With HISS, we obtain for an O vacancy with added N near the interface of amorphous HfO2 on amorphous InGa3Zn2O8 (1.0 Å into the amorphous HfO2 from interface 1) (remark: one site in one model; not checked against measurements) a binding energy Eb referenced to an isolated N atom, positive for a bound state, with the defect charge unchanged at 0 of 6.05 eV.
Calculations on model 2 of the a-SiO2/a-InGaZnO4 interface with a nearby O vacancy and added N (2.3 Å deep in a-InGaZnO4, measured from interface 1) with r²SCAN (remark: one site in one model; the defect moves or rebonds away from this site; an unsure charge correction; a lower structure may be missing; includes a wider rearrangement of the stack; not checked against measurements) yield a binding energy Eb referenced to an isolated N atom, positive for a bound state, with the defect charge unchanged at +2 of 1.72 eV, a binding energy of N relative to a free N atom (positive if bound), Fermi level at the VBM of amorphous InGaZnO4 of 1.72 eV and an energy gain on capture of a free N atom (positive if bound), Fermi level at the centre of the a-InGaZnO4 gap of 1.79 eV.
With HSE, we obtain for an O vacancy with added N near the interface of amorphous Al2O3 on amorphous InGaZnO4 (2.0 Å into the amorphous Al2O3 from interface 2) (remark: one site in one model; its depth differs with its charge; not checked against measurements) a binding energy Eb referenced to an isolated N atom, positive for a bound state, with the defect charge unchanged at +1 of 4.59 eV.
With HSE, we obtain for N-decorated O vacancy near the interface of amorphous Al2O3 on amorphous InGa3Zn2O8 (1.2 Å deep in a-Al2O3, measured from interface 1) (remark: one site in one model; includes a wider rearrangement of the stack; not checked against measurements) a binding energy Eb referenced to an isolated N atom, positive for a bound state, with the defect charge unchanged at +1 of 4.37 eV.
With r²SCAN, we obtain for N-decorated O vacancy near the interface of amorphous HfO2 on amorphous InGaZn4O7 (6.7 Å deep in a-InGaZn4O7, measured from interface 1) (remark: one site in one model; not checked against measurements) a binding energy Eb referenced to an isolated N atom, positive for a bound state, with the defect charge unchanged at 0 of 4.10 eV.
With HISS, we obtain for the oxygen vacancy with added nitrogen near the interface between HfO2 and (001) silicon (0.3 Å into the amorphous HfO2 from interface 1, the upper (001) face of Si against HfO2) (remark: one site in one model; the defect moves or rebonds away from this site; a nearby site is lower; includes a wider rearrangement of the stack; not checked against measurements) an E_bind (isolated N atom reference, EF = E_VBM(Si), > 0 if bound) of 7.47 eV and a binding energy Eb with respect to a free N atom (EF at Si mid-gap, Eb > 0 if bound) of 6.77 eV.
With HSE06+D3(BJ), we obtain for an O vacancy with added N near the interface of amorphous HfO2 on monolayer WSe2 (2.0 Å into the amorphous HfO2 from interface 1) (remark: one site in one model; includes a wider rearrangement of the stack; not checked against measurements) a binding energy Eb referenced to an isolated N atom, positive for a bound state, with the defect charge unchanged at +1 of 5.44 eV.
Calculations on N-decorated O vacancy near the interface of amorphous Al2O3 on amorphous In3GaZn2O8 (0.4 Å deep in a-Al2O3, measured from interface 1) with HSE (remark: one site in one model; a lower structure may be missing; not checked against measurements) yield a binding energy Eb referenced to an isolated N atom, positive for a bound state, with the defect charge unchanged at +2 of 0.78 eV, a binding energy of N relative to a free N atom (positive if bound), Fermi level at the VBM of amorphous In3GaZn2O8 of 0.78 eV, an energy gain on capture of a free N atom (positive if bound), Fermi level at the centre of the a-In3GaZn2O8 gap of 0.78 eV and a N binding energy with EF at the conduction band edge of a-In3GaZn2O8 (free-atom reference, positive = bound) of 3.06 eV.
With HISS, we obtain for N-decorated O vacancy near the interface of amorphous Al2O3 on amorphous SiO2 (1.2 Å deep in a-Al2O3, measured from interface 1) (remark: one site in one model; not checked against measurements) a binding energy Eb referenced to an isolated N atom, positive for a bound state, with the defect charge unchanged at 0 of 6.34 eV and a N binding energy with EF at the conduction band edge of a-Al2O3 (free-atom reference, positive = bound) of 9.82 eV.
With r²SCAN, we obtain for a V_O–N complex near the a-Al2O3/bixbyite In2O3(001) interface (5.2 Å deep in a-Al2O3, measured from interface 1) (remark: one site in one model; a nearby site is lower; a lower state of another sort isn't counted; a lower structure may be missing; includes a wider rearrangement of the stack; not checked against measurements) a binding energy Eb referenced to an isolated N atom, positive for a bound state, with the defect charge unchanged at +2 of 5.40 eV and an Eb vs. free N atom (EF = Ev + Eg/2 in bixbyite In2O3, > 0 if bound) of 6.00 eV.
With r²SCAN, we obtain for N-decorated O vacancy near the interface of amorphous Al2O3 on amorphous InGaZn4O7 (0.2 Å deep in a-InGaZn4O7, measured from interface 2) (remark: one site in one model; not checked against measurements) a binding energy Eb referenced to an isolated N atom, positive for a bound state, with the defect charge unchanged at +1 of 2.92 eV and a binding energy Eb referenced to an isolated N atom, positive for a bound state, with the defect charge unchanged at 0 of 4.39 eV.
With r²SCAN, we obtain for N-decorated O vacancy near the interface of amorphous HfO2 on amorphous In3GaZn2O8 (0.5 Å deep in a-In3GaZn2O8, measured from interface 1) (remark: one site in one model; a lower structure may be missing; includes a wider rearrangement of the stack; not checked against measurements) a binding energy Eb referenced to an isolated N atom, positive for a bound state, with the defect charge unchanged at +2 of 2.81 eV and a binding energy of N relative to a free N atom (positive if bound), Fermi level at the VBM of amorphous In3GaZn2O8 of 3.89 eV.
With HSE, we obtain for an O vacancy with added N near the interface of SiO2 on Si3N4 (0.2 Å into the amorphous Si3N4 from interface 1) (remark: one site in one model; the defect moves or rebonds away from this site; not checked against measurements) a binding energy Eb referenced to an isolated N atom, positive for a bound state, with the defect charge unchanged at +1 of 5.52 eV.
Calculations on N-decorated O vacancy near the interface of amorphous HfO2 on amorphous In2O3 (2.4 Å deep in a-In2O3, measured from interface 1) with r²SCAN (remark: one site in one model; a lower structure may be missing; includes a wider rearrangement of the stack; not checked against measurements) yield a binding energy Eb referenced to an isolated N atom, positive for a bound state, with the defect charge unchanged at +2 of 1.79 eV, a binding energy of N relative to a free N atom (positive if bound), Fermi level at the VBM of amorphous In2O3 of 3.89 eV, an energy gain on capture of a free N atom (positive if bound), Fermi level at the centre of the a-In2O3 gap of 2.76 eV and a N binding energy with EF at the conduction band edge of a-In2O3 (free-atom reference, positive = bound) of 1.79 eV.